Computed values

* TiNi$_4$Si$_5$ (P4/mmm): PET-OMat-S (machine-learned potential) V/N 11.9 Å3/atom
* MgIrLi$_2$ (P4/mmm): PET-MAD-S 1.6 (machine-learned potential) relative energy vs. the I4/mmm polymorph 44.49 meV per atom
* Mn2AgSnS4 (I-42m, no. 121): DFT-PBEsol density of states within about 0.2 eV of the Fermi energy 0.558 states/eV per atom, maximum atom-resolved spin moment 3.640 μ_B
* BaVAs$_2$O$_8$ (C2/m), at 5 GPa: DFT-r2SCAN lattice constant a 7.883 angstrom, unit cell dimension b 5.407 angstrom, cell length c 7.541 angstrom, D$_{calc}$ 4.853 g/cc, nearest-neighbor distance averaged over all atoms 1.788 angstrom, shortest O–neighbor distance in the first coordination shell 1.664 angstrom